First-principles data

| formula | symmetry | case | theory | average outward breathing displacement of the defect's nearest neighbours [Å] | maximum host-atom displacement [Å] |
|---|---|---|---|---|---|
| triclinic Pb4 Sn1 Te6 Zn1 | P1 | neutral Pb_Te (next to 6 Pb), 36-atom host supercell | PBEsol | -0.029 | 0.102 |
| Y3CoAl3Si2 | P31m | neutral Co-on-Si antisite, 27-atom cell | r2SCAN | -0.074 | 0.089 |
| orthorhombic Al2 Fe5 Si1 | Fmmm | neutral Si_Al, 32-atom host supercell | PBEsol | -0.020 | 0.056 |
| cubic Pt1 Sn1 Ti6 | Pm-3 | neutral Va_Pt, 32-atom host supercell | r2SCAN | 0.077 | 0.084 |
| Sn3P4 | R-3m | neutral Sn vacancy (6-fold site), 28-atom cell | r2SCAN | -0.118 | 0.118 |
| In2Te | P-3m1 | neutral In-on-Te antisite, 54-atom cell | r2SCAN | -0.180 | 0.210 |
| trigonal Pb4 Se5 Sn2 Te1 | P3m1 | neutral Va_Pb (site 2 of 4), 36-atom host supercell | r2SCAN | 0.071 | 0.191 |
| tetragonal Ba1 In2 Pd1 Pt1 | P4/nmm | neutral Va_Pd, 30-atom host supercell | r2SCAN | -0.113 | 0.124 |